| Compound | Symmetry | Case | Method | Remark | Result |
|---|---|---|---|---|---|
| gas-phase abstraction MoH2Cp2 + NH2 → MoHCp2 + NH3 | - | - | r2SCAN-D4//ωB97X-D3(BJ) | the same calculation in ωB97M-V missed its lab check on transition metals' reaction enthalpies | ΔH of reaction at 298 K -149.7 kJ mol⁻¹ |
| amorphous Ga-Zn oxide (Ga:Zn = 5:1) | - | Ga atom (with a share of the trapped electrons; neighbours O at 1.89, 1.91 and 1.95 Å; nearest metal Ga at 2.48 Å; 3.94 Å from the defect) at interstitial H (charge -1; as a hydroxyl; nearest metals Ga at 2.3 Å, Zn at 2.4 Å, Ga at 2.5 Å, Ga at 2.6 Å and Ga at 2.7 Å) | r²SCAN | a learned potential made the glass; metals trap two of the electrons, and in HSE06 such forms are almost never as stable as charge +1; includes a lasting rearrangement of the glass | Δns in the atomic sphere relative to the same atom without the defect 0.12 |
| Al_Ga point defect close to the interface of amorphous SiO2 on amorphous InGaZnO4 | - | z = 6.4 Å into amorphous InGaZnO4, with z = 0 at interface 1 | TASK | one site in one model; shallow levels aren't counted | most stable charge state over the full EF range of the a-InGaZnO4 bandgap 0.00 e |
| a-In–Ga–Zn–O with cation ratio In:Ga:Zn = 2:1:2 | - | metal with a share of the trapped electrons at an O vacancy holding one H (charge -1; with two electrons trapped on metals) | r2SCAN ΔSCF | not checked against measurements; a learned potential made the glass; most sites may ionize in a larger cell; some sites aren't minima in HSE06; some sites include a lasting rearrangement of the glass; most sites are probably less stable than at charge +1 | Ga 2p XPS BE shift variability between sites where the probed atom is Ga (1 SD, n = 5) 0.11 eV |
| bare Ru(0001) slab | - | reaction [C2H3O2]* + HfCl4 → Cl* + [C2H3O2]HfCl3* at a full inhibitor layer of acetic acid (bound by AcOH → C2H3O2* + ½ H2; 7.6 per nm²), less one molecule per cell,, supercell area 1.57 nm², p_gas = 10 Pa | transition-state theory on optB88-vdW//r2SCAN+rVV10 | not checked against measurements; a higher saddle may lie on the way; with estimated vibrations | activation energy for reaction out of the adsorbed state from the Arrhenius equation at 250 °C 0.59 eV; log10 of the rate constant from the adsorbed state in s⁻¹ at 250 °C 7.4; log10(k_−1/s⁻¹) for the reverse step at 250 °C 2.6; lg(rf / s⁻¹) per site, reverse reaction excluded, T = 250 °C 3.6 |
| amorphous Sc2O3 | - | reaction Sc-O + H2O → Sc-OH + H-O of one molecule with one Sc-O bond, at the bond with the lowest transition state found | r2SCAN+rVV10 | barely checked against measurements; a learned potential made the glass; probably about 0.2 eV too low, to judge by coupled cluster on molecules; the search is unsure in glasses with a metal; the molecule may have easier ways to react; the attacked bond doesn't fully break | activation energy Ea from the lowest-energy pre-reaction state at the bond 0.59 eV |
| gaseous S2Cl2 | - | name: disulfur dichloride | ωB97X-D3(BJ) | - | mode 1 harmonic frequency (6 modes sorted low to high) 94 cm⁻¹; mode 2 harmonic frequency (6 modes sorted low to high) 214 cm⁻¹; mode 3 harmonic frequency (6 modes sorted low to high) 255 cm⁻¹; mode 4 harmonic frequency (6 modes sorted low to high) 505 cm⁻¹; mode 5 harmonic frequency (6 modes sorted low to high) 516 cm⁻¹; mode 6 harmonic frequency (6 modes sorted low to high) 568 cm⁻¹ |
| CH3/RhAl(110), Al/Rh-terminated surface | - | slab area 1.01 × 10⁻¹⁴ cm² per cell | RPBE//rev-vdW-DF2 | not checked against measurements | mean adsorption energy per adsorbate at 1.0 per nm² (negative values mean binding) -1.36 eV; mean adsorption energy per adsorbate at 3.0 per nm² (negative values mean binding) -1.34 eV; mean adsorption energy per adsorbate at 4.9 per nm² (negative values mean binding) -1.31 eV; mean adsorption energy per adsorbate at 5.9 per nm² (negative values mean binding) -1.30 eV; mean adsorption energy per adsorbate at 7.9 per nm² (negative values mean binding) -1.21 eV; mean adsorption energy per adsorbate at 8.9 per nm² (negative values mean binding) -1.06 eV |
| RuAl | #221 | vacancy-assisted Ni migration, at a Ru lattice site with a paired Ru vacancy, rich limits bounded by the pure elements or by spontaneously forming vacancies, no competing compounds included | optB86b-vdW on r2SCAN geometries | the same calculation in r2SCAN missed its lab check; diffusion in real samples may be far faster | activation energy of diffusion with equilibrium vacancies, Ru-rich 3.86 eV; activation energy of diffusion with equilibrium vacancies, Al-rich 2.61 eV |
| gaseous GaH2(NH2) | - | name: amidodihydridogallium | binary-encounter-Bethe (BEB) theory on Hartree-Fock orbitals with an ωB97M-V threshold | not checked against measurements | Maxwellian EII rate coefficient at kT_e = 2 eV 1.8e-16 m³/s; Maxwellian EII rate coefficient at kT_e = 3 eV 1.5e-15 m³/s; Maxwellian EII rate coefficient at kT_e = 5 eV 9.2e-15 m³/s; Maxwellian EII rate coefficient at kT_e = 10 eV 4.6e-14 m³/s |
| a-In–Ga–Zn–O with cation ratio In:Ga:Zn = 1:3:6 | - | Zn atom (bonded to 4 O; 3.74 Å from the defect) at an O vacancy holding one H (charge +1; as H on metal; the missing O was bonded to 1 Ga and 2 Zn; nearest metals Ga at 1.8 Å, Zn at 1.9 Å, Zn at 2.3 Å, Zn at 2.6 Å and Ga at 3.3 Å) | HSE06 on r2SCAN geometries | such values missed their lab check; a learned potential made the glass | electric quadrupole interaction constant C_Q(⁶⁷Zn) 38.0 MHz |
| homogeneous gas reaction in which TiI4 and AlCl3 swap ligands to yield TiClI3 and AlCl2I | - | - | ωB97M-V//ωB97X-D3(BJ) | not checked against measurements | ΔH of reaction at 298 K -0.5 kJ mol⁻¹; reaction free energy ΔG at 100 °C and 1 bar -10.6 kJ mol⁻¹; reaction free energy ΔG at 200 °C and 1 bar -13.5 kJ mol⁻¹; reaction free energy ΔG at 300 °C and 1 bar -16.5 kJ mol⁻¹; reaction free energy ΔG at 400 °C and 1 bar -19.5 kJ mol⁻¹ |
| rutile-phase TiO2 containing 2 La in place of Ti and 1 vacant O site per 8 formula units | - | energetically most favorable arrangement found, no external stress, P1 space group, axes of the rutile parent cell with a ≤ b, single-domain fixed-cell response at 0 K | r2SCAN+rVV10 with its own Born charges and ε∞ | this method missed its lab check; the rutile cell is probably only metastable; the rutile cell is partly reconstructed; undoped rutile TiO2 comes out much too soft | static dielectric constant along a 21.8; static dielectric tensor component εbb 22.4; static dielectric constant along c 24.3 |
| the intermediate in the aqueous cleavage of the Si-O bond of Si(OH)3-OSiH3 (a cluster model of SiO2) by acid hydrolysis with H3O⁺ | - | no further explicit waters, etchant at 1 mol/L, associative path; at this point: adduct | B3LYP-D4/C-PCM | - | Si–O distance to the leaving group 1.912 angstrom |
| a free-standing (101) film of 6 cation layers cut from rutile (P42/mnm) GeO2 | - | 2×1 cell, with 1 H2O taken up on each face per 46 Å² cell | r2SCAN+rVV10 | not checked against measurements; sensitive to the arrangement of H; the k-mesh can miss a band edge | energy from the valence band maximum to the vacuum level (average of both surfaces) 7.80 eV; average electron affinity (EA) of the top and bottom surfaces 5.66 eV; theoretical band gap Eg (counting any surface states) 2.1 eV |
| a-InZnO (In:Zn = 5:1) | - | H atom (neighbours In at 1.98 Å (which has 5 O), In at 2.02 Å (5 O); nearest O at 2.46 and 2.52 Å) at interstitial H (charge -1; as H on metal; nearest metals In at 2.0 Å, In at 2.0 Å, In at 2.7 Å, In at 3.1 Å and In at 3.2 Å) | LAK on r2SCAN geometries | such values missed their lab check, which had only other elements; a learned potential made the glass; usually not the lowest form at this charge; includes a lasting rearrangement of the glass | quadrupolar coupling C_Q(²H) 0.044 MHz; ηQ 0.09 |
| Pt | Fm-3m | free-standing 0.63 nm diameter [100] nanowire, 8 atoms per repeat, 300 K, current along the wire | RPBE on rescaled PBEsol geometries | not checked against measurements | ballistic conductance Gb 3.28 G₀; specific ballistic conductance Gb/A 0.798 ×10¹⁵ S/m²; ballistic G/A as a fraction of the bulk value 0.388; conductivity ratio σ/σ_bulk assuming equal, constant relaxation times 0.212 |
| a-Al2O3 with a surface OH coverage of 7.2 per nm² | - | reaction [C2H5O]* + MoF6 → F* + [C2H5O]MoF5 at a full inhibitor layer of ethanol (bound by EtOH + OH* → C2H5O* + H2O; 5.4 per nm²), less one molecule per cell,, 1.11 nm² of surface per supercell | rev-vdW-DF2//r2SCAN+rVV10 | not checked against measurements; one patch of a glass that a learned potential made; the slab has a lower form | energy of the adsorbed products relative to the separated reactants -1.56 eV; ΔEr for non-interacting reactants going to non-interacting products -0.82 eV |
| amorphous In-Ga-Zn oxide (In:Ga:Zn = 3:1:1) | - | O atom (bonded to 2 In and 1 Ga; to 3 In and 1 Ga without the defect; 2.99 Å from the defect) at interstitial H (charge -1; as a hydroxyl; nearest metals Ga at 2.3 Å, In at 2.5 Å, In at 2.5 Å, In at 2.8 Å and Ga at 2.9 Å) | HSE06 on r2SCAN geometries | such values missed their lab check; a learned potential made the glass; it may ionize in a larger cell; metals trap two of the electrons, and in HSE06 such forms are almost never as stable as charge +1; includes a lasting rearrangement of the glass | C_Q(¹⁷O) 4.18 MHz |
| isolated neutral C–Lu diatomic system | - | lowest-energy state found, with respect to the isolated atoms | scalar-relativistic PBE0 | not checked against measurements | E_int at R = 1.1 Å 22.16 eV; E_int at R = 1.2 Å 12.40 eV; E_int at R = 1.3 Å 6.346 eV; E_int at R = 1.4 Å 2.578 eV; E_int at R = 1.5 Å 0.160 eV; E_int at R = 1.6 Å -1.356 eV |
| amorphous In-Zn oxide (In:Zn = 1:1) | - | O atom (bonded to 4 Zn at 1.89 to 2.00 Å), defect-free, quenched sample 1 | LAK on r2SCAN geometries | such values missed their lab check; a learned potential made the glass | C_Q(¹⁷O) 0.87 MHz |
| polar orthorhombic (Pca21) Hf0.5Zr0.5O2 with La on 12.5% of the cation sites and compensating vacancies on 3.12% of the O sites | - | zero stress, single Hf14Zr14La4O62 SQS, single domain, axis 1 ∥ long axis, axis 3 ∥ P (fluorite reference) | HSE06 | not checked against measurements; the polar phase is strongly distorted | piezoelectric charge constant d31 -4.2 pm/V; piezoelectric charge constant d32 -3.2 pm/V; piezoelectric charge constant d15 -1.8 pm/V; piezoelectric charge constant d24 6.4 pm/V |
| a-In–Ga–Zn–O with cation ratio In:Ga:Zn = 2:1:1 | - | O atom (bonded to 2 In, 1 Ga and 1 Zn; 3.43 Å from the defect) at an O vacancy holding one H (charge +1; as H on metal; the missing O was bonded to 1 In, 1 Ga and 1 Zn; nearest metals Ga at 1.7 Å, Zn at 2.1 Å, In at 2.1 Å, In at 3.6 Å and In at 3.8 Å) | LAK on r2SCAN geometries | such values missed their lab check; a learned potential made the glass | C_Q(¹⁷O) 1.29 MHz |
| α-Ga2O3 | - | Sb substituting for Ga, isotropic average, with 1e20 neutral defects per cm³ | r2SCAN + T-matrix and Boltzmann transport | this method missed its lab check | relative decrease in lattice thermal conductivity κL at 300 K 14 %; extra thermal resistivity at T = 300 K 10 m K/kW |